First-principles data

Calculations on Hf3PtS8 (P-3m1) with DFT-HSE06 yield a calculated maximum gap around the Fermi energy of 1.496 eV and a calculated highest occupied to lowest unoccupied eigenvalue gap of 1.496 eV.
Calculations on Mg4SnTeSe4 (Cm) with DFT-HSE06 yield an average distance between Te and its 4 nearest neighbours of 2.792 Å and an average distance between Se and its 4 nearest neighbours of 2.667 Å.
Calculations on SrAuZn (Pnma) with PET-OMat-S (machine-learned potential) yield a formation energy of -0.6 eV per atom.
With DFT-PBEsol, we obtain for Tl2HgSe2 (Pbam) a bulk modulus B of 19 GPa.
With DFT-PBEsol, we obtain for neutral H_i in Zr3ZnIn2 (P4/mmm) (relative to the pure elements, supercell of 24 atoms) (remark: doubtful) a defect formation energy of 0.0 eV.
With DFT-PBEsol, we obtain for a (001) film of ZrAg4 (about 14 Å thick ({110} on the underlying cubic axes), with Cu for the outermost Ag) a work function φ of 3.9 eV.
Calculations on PtNiZn3 (001) (C2/c) (slab thickness = 4.3 Å) with SG4 (remark: doubtful) yield a DOS within ~0.2 eV of EF of 0.498 states/eV per atom.
With PET-OMat-S (machine-learned potential), we obtain for RhCo2Al4 (R-3m) (remark: without LO-TO splitting) a highest optical phonon frequency at Γ of 364 1/cm.
With DFT-PBEsol, we obtain for Cs2PdAuO4 (Amm2) (remark: without LO-TO splitting) a highest optical phonon frequency at Γ of 598 1/cm.
Calculations on Mo_Al in MgAl2O4 (Cmcm) (1 out of 12) with Hartree-Fock yield a net μ_spin per cell of 3 μB and a maximum local spin moment of 2.043 μB.
With OFR2, we obtain for B substituting for N (next to 3 Ti and 3 Zr) in ZrTiV2N4 (R-3m) (4.17% B) (remark: doubtful: the cells may differ in a second way, such as a distortion that only some of them made, so their differences needn't come from the stated change) a DOS within ~0.4 eV of EF of 0.560 states/eV per atom.
Calculations on LaLuO3 (11-20) (P3m1) (slab thickness = 3.7 Å) with DFT-r2SCAN yield a mean NN distance of 2.151 Å, a distance between the top and bottom atomic planes of the slab of 2.581 Å and a closest atom–atom distance of 2.110 Å.
With DFT-PBEsol, we obtain for Ba2AuO2Br (11-20) (R-3m) (slab thickness = 4.3 Å) an electron affinity (EA) of 1.2 eV.
With DFT-PBEsol, we obtain for Li_Zn in Nb4ZnSnC2 (P-6m2) (1 out of 4) an energy of substitution of 1.1 eV.
With BEEF-vdW, we obtain for neutral Pd_Se in Pd8Zn2Se (P4/mmm) (calculated in a cell of 44 atoms) a DOS within ~0.4 eV of EF of 0.777 states/eV per atom.
With vdW-DF-C09, we obtain for RhPt2Cu8 (001) (C2/m) (slab thickness = 11.1 Å) (remark: doubtful) a work function φ of 4.7 eV.
With DFT-PBEsol, we obtain for I substituting for Se in Sc5CSe4 (I4/m) (1 in 12) a DOS within ~0.4 eV of EF of 0.488 states/eV per atom.
With DFT (LDA), we obtain for Y2Pd2Cu3 (100) (C2/m) (slab thickness = 8.9 Å) (remark: doubtful: it includes the strain energy of another functional's geometry) a surface formation energy of 1.7 J m⁻².
With DFT-HSE06, we obtain for Cr substituting for Ti in ZrTiMoCu (F-43m) (1 in 8) (remark: doubtful) a net μ_spin per cell of 3.334 μB.
Calculations on MgLa3Al2 (110) (P4/mmm) (slab thickness = 7.9 Å) with DFT-HSE06 yield a DOS within ~0.2 eV of EF of 0.870 states/eV per atom.
With DFT-r2SCAN, we obtain for Pd7InGe2 (100) (I4/mmm) (slab thickness = 4.0 Å) a work function φ of 4.7 eV.
Calculations on PtAg2Cu3 (110) (Pmmm) (slab thickness = 6.6 Å) with SevenNet-0 (machine-learned potential) yield a surface formation energy of 1.1 J m⁻².
With rMS-RPBEl, we obtain for vanadium at the hafnium position in HfPtZn (P-62m) (16.7% V substitution) a DOS within ~0.4 eV of EF of 0.641 states/eV per atom, a net μ_spin per cell of 0.000 μB and a maximum local spin moment of 0.000 μB.
Calculations on a neutral Pb interstitial in Zr5Pb3Se (P63/mcm) (36-atom cell, from the pure elements) with DFT-r2SCAN yield a defect formation energy of 6.1 eV.